Simulation summary

We ran DFT (r2SCAN) on an O atom (bonded to 4 In; 2.39 Å from the defect) at interstitial H (charge -1; as H on metal; nearest metals In at 2.0 Å, In at 2.1 Å, In at 2.1 Å, In at 2.4 Å and In at 4.0 Å) in non-crystalline In-Ga oxide of metal composition In:Ga = 3:1 (remark: not checked against measurements; a learned potential made the glass; usually not the lowest form at this charge; without the cell's charged background, about 0.2 eV higher per unit of positive charge; with the core hole its sign may differ) and found that its O 1s BE shift (initial state only) vs. mean O BE of the defect-free film is -0.56 eV and its O 1s binding energy shift in the initial-state approximation, relative to the same atom without the defect is -0.23 eV.
We ran DFT (r2SCAN) on an O atom (bonded to 1 Ga and 3 Zn; 3.20 Å from the defect) at an O vacancy (charge +2; the missing O was bonded to 1 Ga and 3 Zn; nearest metals Zn at 2.1 Å, Zn at 2.3 Å, Zn at 2.5 Å, Ga at 3.1 Å and Zn at 3.3 Å) in non-crystalline Ga-Zn oxide of metal composition Ga:Zn = 1:2 (remark: not checked against measurements; a learned potential made the glass; includes a lasting rearrangement of the glass; without the cell's charged background, about 0.2 eV higher per unit of positive charge; with the core hole its sign may differ) and found that its O 1s BE shift (initial state only) vs. mean O BE of the defect-free film is 0.22 eV and its O 1s binding energy shift in the initial-state approximation, relative to the same atom without the defect is 0.18 eV.